Calculated properties

At the PBE0-D3(BJ)/SMD//B3LYP-D4 level, the reaction Si(OH)3-SiH2OH + H2O (Si-Si cleavage, aqueous, Si cluster model) (pure water, 3 explicit water molecules added, via the associative pathway) (remark: this method missed its lab check) shows a G_rel of the product complex (25 °C, reference: infinitely separated reactants) of -104.1 kJ/mol.
According to transition-state theory on r2SCAN+rVV10, the reaction HBpin → C6H12BO2* + H* (by C-H scission; HBpin = pinacolborane) on bare Mo(110) surface (1.12 nm² supercell, gas pressure 10 Pa) (remark: this method missed its lab check on sticking probabilities; with estimated vibrations) has a log10 A (s⁻¹), reaction from the adsorbed state, 250 °C of 13.4 and a log k (base 10, k in s⁻¹) for the surface reaction from the adsorbed state at 250 °C of 7.5.